Simulation summary

Calculations on pyrite-type magnesium ditelluride with PBEsol yield an enthalpy of formation of -0.57 eV per atom.